* Rh(C2H4)Cp adsorbed on Al/Rh-terminated RhAl(110): optB88-vdW//rev-vdW-DF2 (remark: the same calculation in rev-vdW-DF2 missed its lab check) energy of formation from Rh(s), CH4(g) and H2(g) 6.82 eV
* F_O in amorphous In-Ga-Zn-O (In:Ga:Zn = 2:2:1), at an O site originally bonded to In at 2.12 Å, Zn at 2.13 Å, In at 2.19 Å, In at 2.25 Å, Fermi level at the conduction band minimum, against ½F2 and ½O2: HISS (remark: a learned potential made the glass; not checked against measurements; one site in one model; includes a lasting rearrangement of the glass) defect formation energy E^f[X^q] for q = -1 0.29 eV
* AlH(acac) adsorbed on the Rh(111) surface, acac: acetylacetonate: rev-vdW-DF2 (remark: this method missed its lab check) energy of formation from Al(s), CH4(g), H2O(g) and H2(g) 1.24 eV
* CH2C on Si-terminated RhSi(011) in the MnP structure, indexed with b < a < c: RPBE//rev-vdW-DF2 (remark: the same calculation in rev-vdW-DF2 missed its lab check) formation energy (reference species: CH4(g), H2(g)) 3.38 eV
* WO(ads) on W(110): rev-vdW-DF2 (remark: this method missed its lab check) energy of formation from W(s), H2O(g) and H2(g) -0.03 eV
* O vacancy occupied by a single H atom in amorphous In-Sn-Zn-O (In:Sn:Zn = 3:1:2), site mean, EF set to the CBM, μ values = ½E(O2) and ½E(H2): HSE06 (remark: a learned potential made the glass; not checked against measurements; some of its traps are shallow in r2SCAN, and may ionise in a larger cell) defect formation energy E^f[X^q] for q = -1 4.61 eV
* Ru(dmbd)(CO)2 adsorbed on Ru(0001), dmbd: 2,3-dimethylbutadiene: optB88-vdW//rev-vdW-DF2 (remark: the same calculation in rev-vdW-DF2 missed its lab check) energy of formation from Ru(s), CH4(g), H2O(g) and H2(g) 6.18 eV
* CH2CHCCH2(ads) on Mo(110): rev-vdW-DF2 (remark: this method missed its lab check) formation energy (reference species: CH4(g), H2(g)) 2.02 eV
* Hf(HN(CH3)2)(N(CH3)2)2CpN adsorbed on Hf/N-terminated HfN(100): optB88-vdW//rev-vdW-DF2 (remark: the same calculation in rev-vdW-DF2 missed its lab check; the program warned about an electronic state) energy of formation from Hf(s), CH4(g), NH3(g) and H2(g) 4.64 eV
* CNC(CH2)NC on the mixed cobalt/silicon-terminated CoSi (100) surface: optB88-vdW//rev-vdW-DF2 (remark: the same calculation in rev-vdW-DF2 missed its lab check) E_f [CH4(g)/NH3(g)/H2(g) reference] 6.49 eV
* self-trapped holes (a peroxide at charge +2) in amorphous Ga2O3, on atoms within a few Å of an O site at the top of the valence band, originally bonded to Ga at 1.84 Å, Ga at 1.92 Å, Ga at 2.11 Å, Fermi level at the conduction band minimum, against the perfect film: DD-PBE0 (remark: a learned potential made the glass; not checked against measurements, and a related check on crystals missed; one site in one model) defect formation energy E^f[X^q] for q = +2 5.80 eV
* interstitial H near the interface of pseudomorphic Ge on Si(001), 2.7 Å into the Si from interface 1, bonded to 1 Ge + 1 Si at charge +1, bonded to 1 Si at charge -1, Fermi level at the VBM of Ge, against H2 molecules: HSE06 (remark: one site in one model; not checked against measurements) E^f (q = 0) 1.83 eV, E^f (q = -1) 1.31 eV
* CCC(ads) on Ir(211): optB88-vdW//rev-vdW-DF2 (remark: the same calculation in rev-vdW-DF2 missed its lab check) formation energy (reference species: CH4(g), H2(g)) 4.64 eV
* interstitial H near the interface of SiO2 on the polar faces of 4H-SiC, 7.0 Å into the 4H-SiC from interface 2, the C face, (000-1), of 4H-SiC against SiO2, bonded to 1 C + 1 Si at charge +1, bonded to 4 Si at charge -1, Fermi level at the VBM of 4H-SiC, against H2 molecules: HSE06 (remark: one site in one model; not checked against measurements) E^f (q = +1) 0.59 eV, E^f (q = 0) 3.08 eV, E^f (q = -1) 4.18 eV
* N on O's site in amorphous InGaZnO4 of low density (5.53 g/cm³), at an O site originally bonded to Zn at 1.84 Å, Zn at 1.87 Å, In at 2.11 Å, Fermi level at the conduction band minimum, against ½N2 and ½O2: HISS (remark: a learned potential made the glass; not checked against measurements, and a related check on crystals missed; one site in one model; may include the glass's own relaxation) defect formation energy E^f[X^q] for q = +1 5.69 eV, defect formation energy E^f[X^q] for q = -1 3.50 eV
* hydrogen interstitial near the heterointerface of an amorphous HfO2 film on amorphous InGaZnO4, 5.4 Å into the amorphous InGaZnO4 from interface 2, bonded to 1 O at charge +1, bonded to 1 O at charge -1, Fermi level at the VBM of amorphous InGaZnO4, against H2 molecules: r²SCAN (remark: one site in one model; its depth differs with its charge; not checked against measurements) E^f (q = +1) -2.65 eV
* Ru(dmbd)(CO)2 adsorbed on Al-terminated RuAl(100), dmbd: 2,3-dimethylbutadiene: optB88-vdW//rev-vdW-DF2 (remark: the same calculation in rev-vdW-DF2 missed its lab check) energy of formation from Ru(s), CH4(g), H2O(g) and H2(g) 6.65 eV
* adsorbed CHCHCHCH on Si-terminated tetragonal MoSi2(112): RPBE//rev-vdW-DF2 (remark: the same calculation in rev-vdW-DF2 missed its lab check) formation energy (reference species: CH4(g), H2(g)) 5.36 eV
* N dopant at the O site of amorphous Ga-Zn-O with cation ratio Ga:Zn = 1:5, on O site, pre-defect bond distances 1.82 Å to Ga and 1.94/2.07/2.11 Å to Zn, EC − EF = 0, w.r.t. ½N2 and ½O2: HISS (remark: a learned potential made the glass; not checked against measurements, and a related check on crystals missed; one site in one model; includes a lasting rearrangement of the glass) defect formation energy E^f[X^q] for q = +1 6.21 eV, defect formation energy E^f[X^q] for q = -1 3.40 eV
* adsorbed Nb(CH3)2Cl2 on Si-terminated NbSi2(10-12): rev-vdW-DF2 (remark: this method missed its lab check; the surface itself rearranges; some starts fell apart, so it may be short-lived) energy of formation from Nb(s), CH4(g), HCl(g) and H2(g) -1.90 eV
* cyclo[C(CH2)CCHCHCH] adsorbed on Si-terminated ZrSi2(021) (axes c < a < b): r2SCAN+rVV10//rev-vdW-DF2 (remark: the same calculation in rev-vdW-DF2 missed its lab check) formation energy (reference species: CH4(g), H2(g)) 6.40 eV
* adsorbed Mo(NH3)(CO) on β-phase Mo2N(001) with a mixed Mo–N termination: rev-vdW-DF2 (remark: this method missed its lab check) formation energy (reference states: Mo(s), CH4(g), H2O(g), NH3(g), H2(g)) 1.24 eV
* Al(CH2CHCH2)Cl on the mixed aluminum/nickel-terminated NiAl (110) surface: rev-vdW-DF2 (remark: this method missed its lab check) energy of formation from Al(s), CH4(g), HCl(g) and H2(g) 0.72 eV
* O2 as a molecular interstitial in an amorphous oxide with cation composition In:Zn = 1:3, at a site next to a void, relaxing in charge state 0 to triplet O2 with one O not bonded to any metal and the other bonded to Zn at 2.27 Å, Fermi level at the CBM, relative to O2 gas: HISS (remark: a learned potential made the glass; not checked against measurements, and a related check on crystals missed; without dispersion; one site in one model; includes a lasting rearrangement of the glass) defect formation energy E^f[X^q] for q = -2 -0.83 eV